First-principles data

1. N vacancy near the interface of SiO2 on polar Al0.25Ga0.75N surfaces, 5.8 Å into the Al0.25Ga0.75N from interface 2 (N-face (000-1) Al0.25Ga0.75N against SiO2), site bonded to 2 Al + 2 Ga: HSE06 hybrid DFT (remark: one site in one model; includes a wider rearrangement of the stack; this method missed its lab check) +1/0 trap level above the Al0.25Ga0.75N valence band edge 3.34 eV, E_CBM(Al0.25Ga0.75N) − ε(+1/0) 0.38 eV, +1/0 trap level above the valence band edge of amorphous SiO2 4.30 eV, (+1/0) charge transition level below the CBM of amorphous SiO2 3.17 eV, 0/-1 trap level above the Al0.25Ga0.75N valence band edge 3.49 eV, E_CBM(Al0.25Ga0.75N) − ε(0/-1) 0.23 eV
2. reaction Al(CH3)2(Cp)* → Al(CH3)2* + (Cp)* on Al-terminated Ni2Al3(10-11): rev-vdW-DF2 (remark: this method puts whole depositions too far uphill; an adsorbate's ring lies on the surface, and has nearly left its metal) reaction energy for separately adsorbed reactants and products -0.43 eV
3. Cu in Fm-3m, ordered alloy with Te on 1 of 16 Cu sites, neutral Cu15Te cell of symmetry Im-3m, in tension along [110], other stresses relaxed: DFT (PBEsol) σ_true (tension, ε = 10%) 3.60 GPa
4. wurtzite InN in #186, V_N, defects of charge +1, no scattering by free electrons or holes, mean over crystal directions: HSE06 (partly with r2SCAN force constants) + T-matrix and Boltzmann transport (remark: the same calculation in r2SCAN missed its lab check on dopants that give free carriers; the defect's scattering is probably a little low; a lower structure may have been missed; this charge state may not be the stable one) number density of defects degrading the 300 K lattice thermal conductivity by 10% 2.3e+18 per cm³, number density of defects degrading the 300 K lattice thermal conductivity by 50% 3.6e+19 per cm³
5. transition state 4 for HF2⁻-mediated Si-N bond scission in Si(NH2)2(OH)-NHSiH3, a cluster model of SiN_x, in aqueous solution, 4 further explicit waters, etchant at 1 mol/L, associative path; at this point: Si-N breaks: ωB97M-V/SMD//B3LYP-D4 WBI(Si–N_leaving) 0.20, net atomic charge of the silicon centre from intrinsic atomic orbitals 1.84 e, net atomic charge of the leaving N from IAO population analysis -0.99 e
6. amorphous In-Ga-Zn oxide (In:Ga:Zn = 5:1:6), O atom (bonded to 1 In and 3 Zn; 2.73 Å from the defect) at an O vacancy (charge +2; the missing O was bonded to 4 Zn; nearest metals Zn at 2.5 Å, Zn at 2.6 Å, Zn at 2.6 Å, Zn at 2.9 Å and Zn at 3.0 Å): r2SCAN meta-GGA (remark: such values missed their lab check; a learned potential made the glass; the sign means little, as η is near 1) ¹⁷O quadrupolar coupling constant C_Q -2.61 MHz, η (EFG) 0.90
7. ZrHfO4 in #7, F_O-Ta_Hf, polar orthorhombic phase, Hf and Zr in alternate (001) planes, charge -1, spin 1/2, on the O site with 2 Hf and 2 Zr at a mean 2.19 Å, about C1 symmetry, nucleus: Hf with 7 O at 2.09 to 2.29 Å, 3.32 Å from the atom with the most spin: HSE06 hybrid DFT (remark: this charge is never the stable one) ∫(ρ↑ − ρ↓) dV over the atom's Voronoi cell 0.039 electrons, p-orbital spin population in the atom's PAW sphere 0.001 electrons, d-orbital spin population in the atom's PAW sphere 0.027 electrons
8. Pca2₁ Hf0.5Zr0.5O2 with 3.12% Sr on cation sites, compensated by vacancies on 1.56% of O sites, -3% biaxially strained (001) film, disorder represented by a single Zr16Hf15SrO63 SQS, concerted polarization flip along the tetragonal pathway: r2SCAN meta-GGA (remark: the same calculation in r2SCAN+rVV10 missed its lab check; real films switch at far lower fields) forward-switching intrinsic Ec, from the steepest gradient of the energy–polarization path 11.6 MV/cm, intrinsic coercive field for backward switching, from the steepest slope of the energy path 6.6 MV/cm
9. pristine Mo(100) after an uptake of 5.1 F atoms nm⁻², recoil ejection of Mo from the surface, outward normal kick of 7.082 eV, Mo site with 9 Mo-Mo and 1 Mo-F bonds to the surface, 1.48 Å down from the uppermost atom, 0.79 nm² surface cell at 0 K, one trajectory: r2SCAN molecular dynamics potential energy change ΔV at 178.55 fs along the trajectory 6.16 eV, potential energy change ΔV at 230.73 fs along the trajectory 6.05 eV
10. Zn7MgSe8 in #216, point defect Sb_Zn, ordered compound, not a random alloy, Wyckoff site 4b, 4 × Se at d_avg = 2.47 Å: r2SCAN meta-GGA Bader charge of the Sb atom in charge state +2 1.08 e, Bader charge of the Sb atom in charge state +1 1.01 e, Bader charge of the Sb atom in charge state 0 0.70 e, Bader charge of the Sb atom in charge state -1 0.50 e
11. lone Ru adatom on bare anatase TiO2(101): transition-state theory on PBEsol (remark: the same calculation in r2SCAN+rVV10 missed its lab check on barriers; it lies within the top layers, so is no ordinary adatom; assumes that the spin changes freely along the path; the prefactor is assumed, and may be tenfold off) hopping rate per path in the easiest direction at 25 °C 2.9e-17 s⁻¹, hopping rate per path in the easiest direction at 100 °C 2.9e-11 s⁻¹, hopping rate per path in the easiest direction at 250 °C 0.00021 s⁻¹, hopping rate per path in the easiest direction at 400 °C 1.4 s⁻¹
12. one additional Cl atom incorporated in an amorphous Ir45Ta55 matrix, in one cell, at the highest saddle of the easiest endless path, with nearby atoms Ta 2.35, Ir 2.38, Ta 2.38, Ta 2.39, Ir 2.50, Ta 2.91 Å away, without zero-point energy: RPBE on rescaled r2SCAN geometries (remark: not checked against measurements; for H in metallic glasses such barriers are mostly above the measured ones; a learned potential made the glass) activation energy Qp for permeation from gaseous Cl2 on a per-atom basis 3.20 eV
13. the reaction Rh(CH2CHCHCH2)(Cp)* + H* → Rh(CH2CHCHCH2)* + CpH* on Rh(111): harmonic transition-state theory on r2SCAN+rVV10//rev-vdW-DF2 (remark: the same calculation in rev-vdW-DF2 missed its lab check on barriers; an adsorbate's ring lies on the surface, and has nearly left its metal; the saddle is only one stage's, and another may be higher; a lower path, on which other bonds change too, may exist; DFT didn't follow the whole path; the slab's lower magnetic state isn't used) log₁₀(k1/s⁻¹), forward step, per site with θ = 1 for each adsorbed reactant, T = 200 °C -5.4, log₁₀(k1/s⁻¹), forward step, per site with θ = 1 for each adsorbed reactant, T = 300 °C -2.3, log₁₀(k1/s⁻¹), forward step, per site with θ = 1 for each adsorbed reactant, T = 400 °C -0.1
14. reaction Ni(iPr-amd)* → Ni* + iPr-amd* on Ni/Si-terminated NiSi(010) (axes b < a < c), iPr-amd: N,N'-diisopropylacetamidinate: RPBE//rev-vdW-DF2 (remark: may include a sideways shift of the top layer, which this method favours) energy barrier for the surface reaction from the adsorbed initial state 1.27 eV
15. amorphous Ga-Zn oxide (Ga:Zn = 1:2), Zn atom (neighbours O at 1.90, 1.95 and 2.06 Å; H at 1.66 Å; nearest metal Zn at 2.92 Å; 1.66 Å from the defect) at interstitial H (charge -1; as H on metal; nearest metals Zn at 1.7 Å, Ga at 1.7 Å, Zn at 2.7 Å, Zn at 3.0 Å and Zn at 3.1 Å): LAK on r2SCAN geometries (remark: such values missed their lab check; a learned potential made the glass; usually not the lowest form at this charge; the sign means little, as η is near 1) ⁶⁷Zn NMR quadrupolar coupling parameter C_Q 16.1 MHz, η (EFG) 0.99
16. α-quartz SiO2(0001) surface with 9.7 geminal OH groups per nm², etch step (*O)SiF3 + H(g) → *O• + SiHF3(g) (H• breaking the last Si-O back bond, from the Si side; once the site has reacted with 1 HF), A_cell = 1.44 nm²: r2SCAN+rVV10 zero-point vibrational energy (ZPVE) correction to the barrier height from the adsorbed state 0.13 eV, vibrational zero-point correction to the saddle-point energy relative to the infinitely separated reactants 0.16 eV, zero-point energy term in the adsorption energy of the pre-reaction complex 0.03 eV, zero-point correction ΔE_ZPE to the energy of reaction from isolated reactants to isolated products 0.14 eV